Calculated properties

We ran r2SCAN on an In atom (bonded to 5 O; 3.14 Å from the defect) at interstitial H (charge +1; as a hydroxyl; nearest metals In at 2.6 Å, In at 2.6 Å, In at 2.9 Å, Ga at 3.1 Å and In at 3.1 Å) in amorphous InGaZnO$_{4}$ with a low mass density of 5.24 g cm⁻³ (remark: not checked against measurements; a learned potential made the glass; without the cell's charged background, about 0.2 eV higher per unit of positive charge; with the core hole its sign may differ) and found that its initial-state chemical shift of the In 1s binding energy from its mean in the defect-free film is -0.12 eV and its initial-state In 1s core-level shift (CLS) from the same atom's binding energy in the pristine structure is 0.13 eV.